Calculated properties

baddeleyite-type HfO$_2$, H$_\text{i}$–F$_\text{O}$ pair, 3-fold Hf-coordinated O site, mean distance 2.08 Å, total magnetic moment 1 μB for q = +1 and 0 μB for q = 0, metastable configuration for q = 0 | HSE06 hybrid DFT (remark: one charge is never the lowest (negative U); a lower electronic state was found; the host also self-traps holes; such energies were too low in their lab check) | vertical transition energy for radiative hole capture, initial charge state 0: 4.65 eV